When monoclinic Sc4SnSbTe2 in P2/m, #10 is calculated with r2SCAN+rVV10, the ΔHf is -1.2 eV/atom.
When La2AgAl4Si3 in P-4m2 is calculated with r2SCAN, the Al 3p orbital occupancy per atom is 2.0, the centre of gravity of the occupied Al 3p states with respect to the Fermi energy is -4.27 eV, the Si 3p orbital occupancy per atom is 2.9 and the centre of gravity of the occupied Si 3p states with respect to the Fermi energy is -3.97 eV.
When orthorhombic LaFeAs2 in Pmma, #51 is calculated with r2SCAN, the bulk elastic modulus is 85 GPa.
When monoclinic Cu2CdSnTeSe3 in Cm, #8 is calculated with HSE06+SOC, the smallest eigenvalue of the electron effective-mass tensor is 0.085 m₀, the largest principal electron effective mass is 0.099 m₀, the density-of-states mass of conduction electrons is 0.082 m₀, the effective density of states for electrons at T = 300 K is 5.9e+17 cm⁻³, the hole effective mass is 0.50 m₀ and the minimum hole effective mass over all directions is 0.29 m₀.
We ran r2SCAN+rVV10 on monoclinic Cu3(SeO3)2F2 in C2/m, #12 and found that its b-axis hole mass mh,b is 6.6 m₀, its mh at 9° to the (001) plane normal is 12 m₀ and its hole effective mass mh* at 9° from [100] is 34 m₀.
We ran HSE06 on tetragonal K2PdCl2F4 in I4/mmm, #139 and found that its calculated smallest direct band-gap energy Eg,dir is 2.86 eV and its calculated fundamental gap including spin–orbit effects is 2.80 eV.
When RbY(SeO4)2 in P-3 is calculated with r2SCAN shifted to the HSE06 gap, the E_onset (direct absorption, α = 1/μm) is 6.71 eV, the calculated absorption onset relative to the band gap is 0.50 eV, the E_onset (direct absorption, α = 10/μm) is 7.26 eV, the direct optical absorption coefficient α at λ = 589 nm is 0.00 per μm and the ideal solar cell efficiency η (thickness L = 0.5 μm, direct absorption) is 0.0 %.
We ran r2SCAN+rVV10 on orthorhombic RbCaBr3 (rubidium calcium bromide) in Pnma, #62 and found that its calculated smallest direct band-gap energy Eg,dir is 5.39 eV.
We ran r2SCAN+rVV10 on NaInI4 in P21/c and found that its Bader volume averaged over Na sites is 10.2 Å^3, its Bader volume averaged over In sites is 21.7 Å^3 and its Bader volume averaged over I sites is 53.1 Å^3.
When cubic LuGa3 in Pm-3m, #221 is calculated with r2SCAN, the real permittivity ε′ at 633 nm is -13 and the imaginary part of the dielectric function at 633 nm is 35.
We ran r2SCAN+rVV10 on monoclinic K2ReI6 (potassium hexaiodorhenate(IV)) in P2_1/c, #14 and found that its shortest Re–I bond length is 2.73 Å and its shortest K–I bond length is 3.50 Å.
We ran r2SCAN on orthorhombic TmRuGe in Pnma, #62 and found that its ΔHf is -0.8 eV/atom.